Compound & Symmetry & System & Functional & Remark & Isotropic ²⁷Al hyperfine coupling a [MHz] & Axial ²⁷Al hyperfine coupling b (A∥ = a + 2b) [MHz] \\
\hline
wurtzite AlN & P63mc & Hf on Al's site next to Y on Al's site, charge -1, spin 1, about Cs symmetry, nucleus: Al with 4 N at 1.86 to 1.93 Å, 3.05 Å from the atom with the most spin & r2SCAN on HSE06 geometries & the isotropic part lacks core polarization & 18.0 & 0.70 \\
alpha-aluminium oxide & R-3c & F–C complex ($\mathrm{F_{O}}$–$\mathrm{C_{O}}$), charge +1, spin 1, about C1 symmetry, nucleus: Al with 5 O at 1.82 to 2.09 Å and 1 C at 2.10 Å, 2.1 Å from the atom with the most spin & r2SCAN on HSE06 geometries & the ground state is unsure; the isotropic part lacks core polarization & 28.5 & 5.17 \\